When HfTiRh2Si2 in Pmn21 is calculated with DFT (PBEsol), the formation energy is -1.1 eV per atom.
When the Ru-Cu-Al compound Ru4CuAl5 in P4/m is calculated with r2SCAN meta-GGA, the lattice constant a is 6.590 Å, the lattice constant c is 3.047 Å, the density is 7.565 g/cm³, the mean distance to the nearest neighbour is 2.544 Å and the shortest distance between two atoms is 2.518 Å.